Calculations on Cu3Au-type PdCu3 with EAM (force field) yield a bulk modulus of 123 GPa.
With rev-vdW-DF2, we obtain for monoclinic HfVSe4 (No. 11) (ISPIN = 1) a cell volume per atom of 22.2 A^3/atom.
With SevenNet-l3i5 (machine-learned potential), we obtain for trigonal SrHfTeO6 (No. 149) (keeping the SrPtTeO6 lattice) a GH of 40.34 GPa, a modulus of elasticity (Hill average) of 106.7 GPa, an elastic stiffness coefficient c11 of 209.7 GPa, an elastic stiffness coefficient c12 of 117.6 GPa, an elastic stiffness coefficient c13 of 57.77 GPa and an elastic stiffness coefficient c33 of 104.0 GPa.
Calculations on Ti3Pt3GeSi2 (Imm2) with DFT (r2SCAN) yield a hole effective mass (harmonic mean over directions) of 0.673 mₑ and a median of the energy distribution of optical transitions of 3.343 eV.
With DFT (PBEsol), we obtain for cubic PtNi3Al4 (No. 229) a density of states within about 0.2 eV of the Fermi energy of 0.397 states/eV per atom, a GH of 63.74 GPa, a modulus of elasticity (Hill average) of 171.0 GPa, an elastic stiffness coefficient c11 of 212.7 GPa, an elastic stiffness coefficient c12 of 162.7 GPa and an elastic stiffness coefficient c44 of 116.9 GPa.
With r²SCAN+rVV10, we obtain for 1T-nickel ditelluride (No. 164) a formation energy per atom of -0.25 eV/atom. Measurements on it find a formation enthalpy of -21 kcal/mol (298 K).
Calculations on orthorhombic Cu3AgTiTe4 (No. 23) (-2.4% (001) biaxial strain, out-of-plane dimension fixed) with ωB97X yield a calculated band gap of 5.36 eV.
With SevenNet-l3i5 (machine-learned potential), we obtain for tetragonal Cu6PNbS8 (No. 115) an elastic stiffness coefficient c44 of 10.83 GPa, a ν (Hill average) of 0.312, a speed of sound (longitudinal, polycrystalline) of 3.528 km/s, a vt (polycrystal) of 1.842 km/s and a Debye temperature derived from elastic moduli of 219.3 K.
With DFT (PBEsol), we obtain for cubic FeIrPtGa (No. 216) (keeping the FeIrNiGa lattice) a total magnetic moment per atom of 0.83 μB per atom.
Calculations on monoclinic silicon tetrahydride (No. 15) with r²SCAN+D3(BJ) yield a calculated band gap of 6.36 eV.
With DFT-LDA, we obtain for tetragonal Ca2MgZnN (No. 123) a formation energy per atom of -0.68 eV/atom.
With DFT-LDA, we obtain for C14 TiCr2 (No. 194) (-0.75% (10-10) biaxial strain) a calculated band gap of 0.00 eV.